Task: estimate the PBE+D3(BJ) result for V_Te× (next to 1 Hf and 5 Te) in HfTe₅ in Cmcm (supercell of 36 atoms, under tellurium-rich conditions) (remark: doubtful).
Answer: ΔEf 1.1 eV

Task: estimate the LAK result for V_N× (next to 1 Hf and 5 Ti) in HfTi₃N₄ in Cmmm (32-atom cell, chemical potentials of the pure elements) (remark: doubtful: it includes the strain energy of another functional's geometry).
Answer: ΔEf 3.0 eV

Q: What does PET-OMat-S (machine-learned potential) give for a neutral Al vacancy (next to 4 As) in Ga2AlNAs2 in Pm (24-atom cell, from the pure elements)?
A: The ΔEf is 2.5 eV.

Q: What does DFT (PBEsol) give for V_Te× (3-fold site) in Sb₄Se₃Te₃ in P1̄ (30-atom cell, chemical potentials of the pure elements)?
A: The ΔEf is 1.3 eV.

Q: What does MACE-MPA-0 (machine-learned potential) give for Alᵢ× in CsAlO₂ in Fd3̄m (32-atom cell, chemical potentials of the pure elements)?
A: The ΔEf is 4.6 eV.

Task: estimate the DFT (PBEsol) result for V_O× in NiO in R3̄m (supercell of 28 atoms, under oxygen-rich conditions).
Answer: ΔEf 2.4 eV

Task: estimate the r²SCAN+rVV10 result for Co_Pt× in FeCo₂Pt in Pmmm (32-atom cell, chemical potentials of the pure elements) (remark: doubtful: it includes the strain energy of another functional's geometry).
Answer: ΔEf 0.3 eV

Task: estimate the rev-vdW-DF2 result for V_Mo× in TaMoSe₄ in P6̄m2 (24-atom cell, chemical potentials of the pure elements) (remark: doubtful: it includes the strain energy of another functional's geometry).
Answer: ΔEf 4.9 eV

Q: What does DFT (r2SCAN) give for a neutral Zr vacancy in ZrNI in R-3m (24-atom cell, from the pure elements) (remark: doubtful: it includes the strain energy of another functional's geometry)?
A: The ΔEf is 10.3 eV.

Q: What does PET-OMat-S (machine-learned potential) give for Cu_Ta× in sulvanite-type Cu₃TaSe₄ (32-atom cell, chemical potentials of the pure elements)?
A: The ΔEf is 4.1 eV.

Q: What does DFT (PBEsol) give for Liᵢ× in Ti₂Si₃C₅ in P3m1 (30-atom cell, chemical potentials of the pure elements) (remark: doubtful: it includes the strain energy of another functional's geometry)?
A: The ΔEf is 0.5 eV.

Q: What does DFT (PBE) give for V_N× (site 3 of 6) in GaAl₂N₃ in Cm (36-atom cell, chemical potentials of the pure elements)?
A: The ΔEf is 5.9 eV.